Simulation summary

At the HSE06 level, a (010)-oriented surface of HgSnS (mercury tin sulfide) in P21/m (6.0 Å film) (remark: doubtful) shows an ionization energy of 5.09 eV.
At the LDA level, a (100)-oriented surface of MgZnO2 (magnesium zinc oxide) in Pmma (14.8 Å film) shows an ionization energy of 5.53 eV.
According to r²SCAN, Pd5AuAl6 in P2/m has a shortest distance between two atoms of 2.607 Å.
According to MEAM (force field), intermetallic Co2Ni in I4/mmm has a volume of 11.0 Å³/atom.
At the MS1 level, neutral nitrogen at an interstitial site (N_i) in intermetallic CrAl7 in Fm-3m (32-atom cell) shows a density of states within about 0.4 eV of the Fermi level of 0.376 states/eV per atom, a spin polarisation near the Fermi level of -1.36 % and a largest spin moment on one atom of 3.206 μB.
According to MACE-MPA-0 (machine-learned potential), an yttrium dopant on a scandium site (Y_Sc) (site 3 of 3) in intermetallic Sc5ZrRu6 in C2/m (1 in 10) has a substitution energy of 0.70 eV.
According to PBEsol, an indium dopant on a lead site (In_Pb) in zero-dimensional perovskite tetracesium lead hexabromide (1 in 4) has a net spin moment of the cell of 1 μB and a largest spin moment on one atom of 0.348 μB.
According to PBEsol, a neutral vacant titanium site (Va_Ti) (next to 6 N) in C2N2TaTi3 in R-3m (32-atom cell) has a density of states within about 0.4 eV of the Fermi level of 0.284 states/eV per atom.
At the PET-OMat-S (machine-learned potential) level, intermetallic Sc8Ag4ZnCd3 in Fmm2 shows a formation energy of -0.30 eV/atom.
According to r²SCAN, Ca5Zn2Sb in Fmmm has a lattice constant a of 11.32 Å, a lattice constant b of 11.32 Å and a lattice constant c of 14.68 Å.
According to r²SCAN, Ga2Sn4BiAs (gallium tin bismuth arsenide) in I-4 has a transverse speed of sound in a polycrystal of 2.052 km/s and an elastic Debye temperature of 215.4 K.
According to PBEsol, a neutral carbon self-interstitial (C_i) in Ta4Nb3VC8 (tantalum niobium vanadium carbide) in P2/m (32-atom cell) has a density of states within about 0.4 eV of the Fermi level of 0.356 states/eV per atom.
At the PBEsol+D3(BJ) level, Br substituting for Zn (site 1 of 2) in β-ZnP2 in P21/c (1 in 16) (remark: doubtful) shows a net spin moment of the cell of 0.174 μB and a largest spin moment on one atom of 0.018 μB.
At the r²SCAN+D3(BJ) level, an ultrathin sheet of In6S2Se3Te in Cm (2 layers) shows a cleavage energy of 0.27 J/m2.
At the rSCAN level, Ge4SeTe3 in Cm shows a calculated widest gap near the Fermi level of 0.621 eV and a calculated gap between filled and empty levels of 0.621 eV.
According to rVV10, an ultrathin sheet of HfPtSe2Te2 in Cm (1 layer) has a formation energy of -0.54 eV/atom.
At the PBEsol level, a copper dopant on a zinc site (Cu_Zn) in Cd2SSe2Zn in Cmc21 (1 in 6) (remark: doubtful) shows a net spin moment of the cell of 0.342 μB and a largest spin moment on one atom of 0.102 μB.
According to PBEsol, the (001) surface of YAgSe2 in P-421m (4.3 Å film) has an ionization energy of 5.99 eV.
According to LDA, a (11-20)-oriented surface of NaBeP (sodium beryllium phosphide) in P-6m2 (14.6 Å film) (remark: doubtful: it includes the strain energy of another functional's geometry) has a surface energy of 1.08 J/m2.
At the r²SCAN level, a (10-10)-oriented surface of cesium hydride (CsH) in P63/mmc (11.2 Å film) shows a surface energy of 0.19 J/m2.
At the LDA level, a neutral vacant phosphorus site (Va_P) in Bi3PS3 in P21/m (28-atom cell, from the pure elements) (remark: doubtful: it includes the strain energy of another functional's geometry) shows a formation energy of 1.28 eV.
At the r²SCAN level, the (010) surface of HfPt3Pd4 in Immm (9.9 Å film) shows a surface energy of 2.03 J/m2.
According to PBEsol, K4AgAu3Zr2S8 in C2 (remark: doubtful) has a hole mass (harmonic mean over directions) of 0.695 m_e.
At the SCAN level, PtSe (platinum selenide) in P42/m (remark: doubtful: it includes the strain energy of another functional's geometry) shows a formation energy of -0.38 eV/atom.